Calculated properties

CaCd [Pnma], fixed CaZn cell | r2SCAN meta-GGA | DOS near E_F (about ±0.2 eV): 0.712 states/eV per atom
Ta2Ru [C2/m], -2.4% uniaxial strain parallel to [100] | r2SCAN meta-GGA | DOS near E_F (about ±0.2 eV): 0.662 states/eV per atom | E(ε) − E(0): 6.050 meV per atom | σ_uniaxial (tensile > 0): -4.979 GPa
Ni5Cu [P-6m2], ε_biax = +1.5% in the (0001) plane, all other strains zero | DFT-LDA | DOS near E_F (about ±0.2 eV): 1.721 states/eV per atom | spin polarisation near the Fermi level: -77.29 % | maximum local spin moment: 0.636 μB | magnetocrystalline anisotropy energy E_MCA (positive favors an easy axis): -0.007 meV per atom | magnetocrystalline anisotropy energy per unit volume (positive values favor an easy axis): -0.111 MJ/m³ | atomic orbital magnetic moment (most magnetic element): 0.045 μB
Rh2In3 [P-3m1] | vdW-DF-cx | DOS near E_F (about ±0.2 eV): 0.649 states/eV per atom
Zr2TaVGe2 [Immm] | HSE06 hybrid DFT | DOS near E_F (about ±0.2 eV): 0.339 states/eV per atom | polycrystalline shear modulus in the Voigt-Reuss-Hill approximation: 88.01 GPa | Hill Young's modulus E_H: 223.8 GPa | Poisson's ratio (Voigt–Reuss–Hill average): 0.271 | polycrystalline longitudinal sound velocity: 5.640 km/s | transverse sound velocity v_t of the polycrystalline aggregate: 3.160 km/s
CaCuZnGe2 [I-4m2] | DFT (PBEsol) | DOS near E_F (about ±0.2 eV): 0.195 states/eV per atom | polycrystalline shear modulus in the Voigt-Reuss-Hill approximation: 46.26 GPa | Hill Young's modulus E_H: 116.0 GPa | stiffness matrix element C11: 151.7 GPa | stiffness matrix element C12: 29.51 GPa | stiffness matrix element C13: 46.48 GPa
IrRhSi2 [P2_1/m], -1% (010) biaxial strain | optB88-vdW (remark: doubtful: the average over energy may be far from the value at the Fermi level itself, and can even change the other way) | DOS near E_F (about ±0.2 eV): 0.377 states/eV per atom
Mg2RuIn [P6_3/mmc] | r2SCAN meta-GGA | DOS near E_F (about ±0.2 eV): 0.496 states/eV per atom